interstitial O near the interface of amorphous HfO2 on amorphous SiO2, 4.0 Å into the amorphous SiO2 from interface 1, bonded to 2 O at charge +2, bonded to 3 Hf at charge -2 by hybrid DFT (HSE06) (remark: one site in one model; a metastable level; the defect moves or rebonds away from this site; its depth differs with its charge; this method missed its lab check) → 0/-1 CTL referenced to the VBM of amorphous HfO2 1.99 eV, EC − Et (0/-1, a-HfO2) 3.57 eV, 0/-1 CTL referenced to the VBM of amorphous SiO2 2.77 eV, EC − Et (0/-1, a-SiO2) 4.70 eV
Al on Hf's site near the interface of amorphous HfO2 on amorphous Al2O3, 2.2 Å into the amorphous HfO2 from interface 2, at a site bonded to 6 O by HISS (remark: one site in one model; a metastable level in HSE06; not converged with the cell's size; the same calculation in HSE06 missed its lab check) → 0/-1 CTL referenced to the VBM of amorphous HfO2 1.88 eV